Simulation summary

At the r²SCAN+rVV10 level, Hf2GaC (space group P63/mmc) shows a formation energy per atom of -0.87 eV atom⁻¹. At the r2SCAN level, Mg3TaRh4 (space group No. 47) shows a formation energy per atom of -0.63 eV atom⁻¹. According to PBEsol, HfZnAl (space group Imma) has a formation energy per atom of -0.39 eV atom⁻¹. At the r2SCAN level, K4ReO5 (space group No. 79) shows a formation energy per atom of -1.79 eV atom⁻¹. At the r2SCAN level, wurtzite-stannite Cu2MnGeS4 shows a formation energy per atom of -0.59 eV atom⁻¹. According to r2SCAN, Hg4ZnSe5 (space group R3m) has a formation energy per atom of -0.35 eV atom⁻¹. At the r2SCAN level, SmPdZn (space group No. 189) shows a formation energy per atom of -0.75 eV atom⁻¹. According to HSE06, ZnBe2Se3 (space group No. 9) has a formation energy per atom of -0.90 eV atom⁻¹.